DFT results

Formula, Symmetry, System, Theory, Result
Cd2MgO3, Cc, "(010)-oriented surface, thickness t = 5.2 Å", r2SCAN+rVV10, surface energy per unit area 1.32 J/m^2
NiSeS, R-3m, "sheet, 1 layer", rVV10, cleaving energy 0.64 J/m^2
Co2Ni4Zr, I4/mmm, "(101)-oriented surface, thickness t = 11.0 Å", BEEF-vdW, DOS within ~0.2 eV of E_F 1.200 states/eV per atom; spin polarisation in the vicinity of the Fermi level -50.98 %; highest spin magnetic moment among all atomic sites 1.678 Bohr magnetons
Bi2CaIn2, P6_3/mmc, "(0001)-oriented surface, thickness t = 9.2 Å", DFT-r2SCAN, surface energy per unit area 0.62 J/m^2
Co2NiPd, I-4m2, "(100)-oriented surface, thickness t = 5.4 Å", DFT-r2SCAN, surface energy per unit area 2.21 J/m^2
Ge2Pt7Zr, I4/mmm, "(100)-oriented surface, thickness t = 8.0 Å", mBEEF, DOS within ~0.2 eV of E_F 0.455 states/eV per atom
Sc2BiSbS4, C2, -, HSEsol, DOS within ~0.4 eV of E_F 0.130 states/eV per atom
GeTaTe4, -, 2D sheet, DFT-PBEsol, WF 4.45 eV
UGeTe, I4/mmm, "(100) surface, 4.1 Å film", DFT (LDA), DOS within ~0.2 eV of E_F 3.370 states/eV per atom; spin polarisation in the vicinity of the Fermi level 86.31 %; highest spin magnetic moment among all atomic sites 1.859 Bohr magnetons
FNbO3Rb2, I4mm, "(100)-oriented surface, thickness t = 4.0 Å", DFT (LDA), electron affinity 0.68 eV
Ag3Ba2In6, P-62m, -, DFT-PBEsol, computed VBM–CBM gap 0.00 eV
Rh3V, Pm-3m, -, r2SCAN+SOC, DOS within ~0.4 eV of E_F 0.673 states/eV per atom